Calculated properties

Y$_2$Sc$_2$Sb$_3$Te (Cmmm, no. 65)
functional: HSE
remark: doubtful: it includes the strain energy of another functional's geometry
energy of mixing from Sc4Sb3Te and Y4Sb3Te in the Cmmm structure: 35.67 meV/atom